We ran r²SCAN on CuAgAuZn2 [Cmcm, #63] and found that its ε″ (interband, 3 eV) is 8.3 and its ε″ (interband, 5 eV) is 4.4.

We ran GW (G0W0 from r2SCAN) on BaSr2GaO4F [I4/mcm, #140] and found that its calculated energy gap is 6.57 eV.

We ran r²SCAN on Mg2In3Ga4 [P-1, #2] and found that its single-crystal elastic constant C45 is 2.5 GPa, its single-crystal elastic constant C46 is -3.8 GPa and its single-crystal elastic constant C56 is -2.3 GPa.

We ran r²SCAN on NaRhSi2O6 [C2/c, #15] and found that its Si–O nearest-neighbor distance is 1.59 Å, its Rh–O nearest-neighbor distance is 2.02 Å and its Na–O nearest-neighbor distance is 2.32 Å.

We ran r²SCAN on Ta2Cr4Ge3C3 [C2/c] and found that its largest sphere-integrated spin magnetic moment is 1.70 μ_B and its energy by which the best altermagnetic configuration is favored over the best non-altermagnetic one is -34 meV per magnetic atom.

We ran r²SCAN on ScIr4Ga3 [P4/mmm, #123] and found that its worst-axis ρ_0λ is 32.2 ×10⁻¹⁶ Ω m².

When La8Rh2C [C2/m, #12] is calculated with r²SCAN, the magnetic moment per atom is 0.05 μB per atom.

We ran r²SCAN on Ti3V3Ir2 [Pmm2, #25] and found that its formation energy from the elements is -0.58 eV atom⁻¹.

When V6AuSn [Pm-3] is calculated with r²SCAN, the absorption cross section per unit volume of a small sphere in water from 400 to 700 nm is 12 μm²/μm³ and the absorption cross section per unit volume of a small sphere in water from 700 to 1350 nm is 3.7 μm²/μm³.

We ran r²SCAN on Zr3WMn8 [P1, #1] and found that its worst-axis ρ_0λ is 37.6 ×10⁻¹⁶ Ω m² and its transport spin polarization P_t is 2 %.

We ran r²SCAN on CaTa6C3S6 [C2/m] (remark: metallic, and in good metals electrons carry most of the heat) and found that its bulk-to-shear modulus ratio is 1.63, its compressional wave velocity is 4.65 km/s, its transverse wave speed c_T is 2.70 km/s, its average speed of sound is 3.00 km/s, its Debye temperature θ_D is 346 K and its lower limit of lattice thermal conductivity is 0.84 W/(m·K).

When ZrCoNi2 [P4/mmm, #123] is calculated with r²SCAN, the magnetic moment per atom is 0.19 μB per atom.

We ran r2SCAN+rVV10 on C5H13ClN2O2S [P21/m, #11] and found that its DOS effective mass m_d* of the conduction band is 1.1 m_e, its effective density of states for electrons at T = 300 K is 3e+19 cm⁻³, its energy offset of the second conduction band from the first is 0.47 eV, its effective mass of holes is 4.2 m_e, its valence-band density-of-states effective mass is 9.1 m_e and its hole effective density of states (Nv) at 300 K is 6.9e+20 cm⁻³.

When K2ZnP2O7 [P42/mnm] is calculated with r²SCAN, the effective mass of electrons is 0.51 m_e.

We ran HSE on Bi3SBr7 [P3m1, #156] and found that its calculated energy gap is 2.98 eV.

When Rh2TaIn [P4/mmm, #123] is calculated with r²SCAN, the Rh 4d projected DOS at the Fermi level (states/eV per Rh atom) is 0.42, the Ta 5d projected DOS at the Fermi level (states/eV per Ta atom) is 1.17, the In 5s projected DOS at the Fermi level (states/eV per In atom) is 0.018 and the In 5p projected DOS at the Fermi level (states/eV per In atom) is 0.10.